First-principles data

Y<sub>6</sub>ScGaN<sub>8</sub> (R-3m, #166); r²SCAN; lattice parameter along the a axis: 3.389 Å; c lattice constant: 65.46 Å
Cd<sub>4</sub>S<sub>3</sub>Se (P-4m2, #115), Br<sub>S</sub> center (site 1 of 2), 1 of 12 replaced; r²SCAN; lattice parameter along the a axis: 4.244 Å; c lattice constant: 11.95 Å; ⟨d<sub>NN</sub>⟩ (dopant site, 4-fold coordination): 2.870 Å; volumetric strain based on volume per atom: 2.607 %
B2 CoFe, Li<sub>Fe</sub> center, 1 of 16 replaced; r²SCAN; lattice parameter along the a axis: 2.832 Å; ⟨d<sub>NN</sub>⟩ (dopant site, 8-fold coordination): 2.481 Å; volumetric strain based on volume per atom: -0.707 %
TaSi<sub>2</sub> (P3<sub>1</sub>12, #151), Mn<sub>Ta</sub> center, 1 of 9 replaced; r²SCAN; lattice parameter along the a axis: 4.730 Å; c lattice constant: 6.533 Å; ⟨d<sub>NN</sub>⟩ (dopant site, 10-fold coordination): 2.622 Å; volumetric strain based on volume per atom: -2.140 %
pyrite-type GeN<sub>2</sub>, Bi<sub>Ge</sub> center, 1 of 8 replaced; r²SCAN; lattice parameter along the a axis: 4.800 Å; ⟨d<sub>NN</sub>⟩ (dopant site, 6-fold coordination): 2.268 Å; volumetric strain based on volume per atom: 7.692 %
Zn<sub>13</sub>AgTi<sub>14</sub>O<sub>42</sub> (R3, #146); r²SCAN; lattice parameter along the a axis: 13.49 Å; c lattice constant: 13.78 Å
Y<sub>2</sub>Ir<sub>4</sub>NiGa<sub>3</sub> (C222, #21), Ge<sub>Ga</sub> center (4-fold site), 1 of 9 replaced; r²SCAN; lattice parameter along the a axis: 5.805 Å; b-axis lattice constant: 5.815 Å; c lattice constant: 10.32 Å; ⟨d<sub>NN</sub>⟩ (dopant site, 4-fold coordination): 2.433 Å; volumetric strain based on volume per atom: 0.214 %
NbS (P3m1, #156), Sn<sub>Nb</sub> center, 1 of 18 replaced; r²SCAN; lattice parameter along the a axis: 3.320 Å; c lattice constant: 3.356 Å; ⟨d<sub>NN</sub>⟩ (dopant site, 6-fold coordination): 2.666 Å; volumetric strain based on volume per atom: 2.483 %